Calculated properties

Compound & Case & Theory & Remark & Result \\
\hline
Cl-terminated Si0.5Ge0.5(100)-(2×1) with one Cl per dimer atom & etch step (*Si)SiCl3 + HCl(g) → *SiH + SiCl4(g) (HCl breaking the last Si-Si back bond; once the site has reacted with 2 HCl), reactant geometry at the Si center: r(Si-Cl) = 2.04, 2.04, 2.04 Å, r(Si-Si) = 2.38 Å, the 2.38 Å bond dissociates, in-plane cell area 1.22 nm² & HSE06-D3(BJ)//r2SCAN+rVV10 & includes the strain of a crowded layer; its k-points omit Γ, so the gap may be too wide; may include the relief of strain in an etched pit; one random arrangement of the alloy & calculated electronic gap of the thin product slab (surface states included, no gas-phase products present) 2.08 eV; E_HOMO − E_vac of the slab (after the step, any gaseous product desorbed) -6.58 eV; E_LUMO − E_vac of the slab (after the step, any gaseous product desorbed) -4.50 eV \\
(101)-oriented alpha-cristobalite SiO2 with a silanol number of 4.9 OH/nm2 (all single silanols) & reaction O-H* + BH3 → O-BH2* + H2 (first ligand exchange), cell area 1.63 nm² & HSE06-D3(BJ)//r2SCAN+rVV10 & - & calculated gap between the highest occupied and lowest unoccupied levels of the unreacted thin slab (surface states included) 7.75 eV; energy of the slab's highest occupied state with respect to vacuum prior to reaction -9.19 eV; slab LUMO energy relative to vacuum before the reaction step -1.44 eV; calculated energy gap of the thin slab including surface states at the reaction's saddle point 6.21 eV; calculated HOMO–LUMO gap of the thin slab after reaction (including surface states, any gaseous by-product removed) 7.08 eV; E_HOMO − E_vac of the slab after the reaction step with any gaseous product removed -8.48 eV \\
Br/Ge(111) at a coverage of one Br on every top-layer Ge atom & etch step (*Ge)3GeBr + H(g) → (*Ge)2GeHBr + *Ge• (H• breaking the Ge-Ge back bond), cell area 1.25 nm² & HSE06-D3(BJ)//r2SCAN+rVV10 & its k-points omit Γ, so the gap may be too wide & calculated gap between the highest occupied and lowest unoccupied levels of the thin slab before reaction, including surface states 1.68 eV; energy of the highest occupied state of the initial slab, referenced to vacuum -6.07 eV; lowest unoccupied level of the slab relative to the vacuum level before reaction -4.39 eV \\
β-Si3N4(0001) with a mixed termination of 6.0 NH and 6.0 Cl per nm² & etch step (*N)2(*NH)SiCl + HF(g) → (*N)(*NH)SiClF + *NH (HF breaking the Si-N back bond (to *N)), cell area 1.50 nm² & HSE06-D3(BJ)//r2SCAN+rVV10 & one edge is a state of the slab's back & calculated gap between the highest occupied and lowest unoccupied levels of the thin slab before reaction, including surface states 4.97 eV; energy of the highest occupied state of the initial slab, referenced to vacuum -7.06 eV; lowest unoccupied level of the slab relative to the vacuum level before reaction -2.09 eV; calculated electronic gap of the thin slab model with surface-bound products, counting surface states 4.98 eV \\
hydroxylated α-Al2O3(0001) surface bearing 15.3 bridging OH per nm² & reaction O-H* + TiF4 → O-TiF3* + HF (first ligand exchange), cell area 1.37 nm² & r2SCAN+rVV10 & - & calculated gap between the highest occupied and lowest unoccupied levels of the unreacted thin slab (surface states included) 4.98 eV; calculated energy gap of the thin slab including surface states at the reaction's saddle point 3.69 eV; calculated HOMO–LUMO gap of the thin slab after reaction (including surface states, any gaseous by-product removed) 4.00 eV \\